Computed values

When Nb1 Pd1 (No. 51) (lattice parameters set to VPd values) is calculated with GGA-PBEsol, the mean distance to the nearest neighbour is 2.647 Å and the mean distance from the Nb site to its 12 nearest neighbours is 2.686 Å.